Calculated properties

interstitial H in amorphous In-Ga oxide (In:Ga = 1:5); HSE06 (relaxed in HSE06) + transition-state theory with r²SCAN prefactors (remark: a learned potential made the glass; the activation energy is too high, to judge by measurements); standard deviation over samples of the activation energy of the defect's diffusivity (charge +1, 100 to 400 °C): 0.15 eV
V_O defect in amorphous In-Ga-Zn oxide, In/Ga/Zn = 3/1/2; r²SCAN + transition-state theory (remark: a learned potential made the glass; not checked against measurements); standard deviation over samples of the activation energy of the defect's diffusivity (charge +2, 100 to 400 °C): 0.19 eV
interstitial hydrogen in low-density amorphous InGaZnO4 (4.75 g/cm³); HSE06 (relaxed in HSE06) + transition-state theory with r²SCAN prefactors (remark: a learned potential made the glass; the activation energy is too high, to judge by measurements); standard deviation over samples of the activation energy of the defect's diffusivity (charge +1, 100 to 400 °C): 0.23 eV
H interstitial in amorphous Ga-Zn-O (Ga:Zn = 1:5); HSE06 + transition-state theory with r²SCAN prefactors (remark: a learned potential made the glass; the activation energy is too high, to judge by measurements); standard deviation over samples of the activation energy of the defect's diffusivity (charge +1, 100 to 400 °C): 0.18 eV
V_O defect in amorphous In-Ga-Zn oxide, In/Ga/Zn = 1/1/4; HISS + transition-state theory with r²SCAN prefactors (remark: a learned potential made the glass; not checked against measurements); standard deviation over samples of the activation energy of the defect's diffusivity (charge +2, 100 to 400 °C): 0.18 eV
an O vacancy in amorphous In-Zn oxide (In:Zn = 2:1); HSE06 (relaxed in HSE06) + transition-state theory with r²SCAN prefactors (remark: a learned potential made the glass; not checked against measurements); standard deviation over samples of the activation energy of the defect's diffusivity (charge +2, 100 to 400 °C): 0.25 eV
amorphous indium gallium zinc oxide (In:Ga:Zn = 2:3:1 in atomic ratio) with interstitial hydrogen; DD-PBE0 + transition-state theory with r²SCAN prefactors (remark: a learned potential made the glass; the activation energy is too high, to judge by measurements); standard deviation over samples of the activation energy of the defect's diffusivity (charge +1, 100 to 400 °C): 0.13 eV
oxygen vacancy (V_O) in amorphous indium zinc oxide with In:Zn = 1:3; DD-PBE0 + transition-state theory with r²SCAN prefactors (remark: a learned potential made the glass; not checked against measurements); standard deviation over samples of the activation energy of the defect's diffusivity (charge +2, 100 to 400 °C): 0.27 eV